Calculated properties

formula	case	method	remark	result
dissociation of adsorbed Ru(acac)2(CO)2 into Ru(acac)(CO)2* and acac* on ruthenium(0001) bearing an O precoverage of 5.0 nm⁻²	1.59 nm² cell, acac: acetylacetonate	harmonic transition-state theory on optB88-vdW//rev-vdW-DF2	the same calculation in rev-vdW-DF2 missed its lab check on clean surfaces' barriers; a lower path may have been missed; DFT didn't follow the whole path; may be too fast, as any rise to the separated fragments isn't counted	log10 of the forward rate constant in s⁻¹ (200 °C) 6.3; log10 of the forward rate constant in s⁻¹ (300 °C) 7.5; log10 of the forward rate constant in s⁻¹ (400 °C) 8.4
surface reaction CH3C(O)2CHC(C)O_ads → CH3C(O)O_ads + CHC(C)O_ads over Ir(100)	-	harmonic transition-state theory on optB88-vdW//rev-vdW-DF2	the same calculation in rev-vdW-DF2 missed its lab check on barriers	log10 of the forward rate constant in s⁻¹ (200 °C) 5.5; log10 of the forward rate constant in s⁻¹ (300 °C) 7.0; log10 of the forward rate constant in s⁻¹ (400 °C) 8.0; log10 of the backward rate constant in s⁻¹ (300 °C, per site at unit coverages) -1.8
formation of NO* and N* from N2O* on the Rh(111) slab with Cp preadsorbed at a surface density of 1.9 nm⁻²	supercell area of 1.57 nm²	harmonic transition-state theory on RPBE//rev-vdW-DF2	the reactant is unbound in this method, so this means little	log10 of the forward rate constant in s⁻¹ (200 °C) 10.1; log10 of the forward rate constant in s⁻¹ (300 °C) 10.6; log10 of the forward rate constant in s⁻¹ (400 °C) 11.0
Mo(c-C(CH2CH2)CHCHCHCH)* → Mo* + c-C(CH2CH2)CHCHCHCH* on Mo(110)	-	harmonic transition-state theory on rev-vdW-DF2	this method missed its lab check on barriers; an adsorbate's ring lies on the surface, and has nearly left its metal; the barrier may be far too high, as the path may not begin at the reactant's lowest pose	log10 of the forward rate constant in s⁻¹ (200 °C) 6.7; log10 of the forward rate constant in s⁻¹ (300 °C) 7.7; log10 of the forward rate constant in s⁻¹ (400 °C) 8.5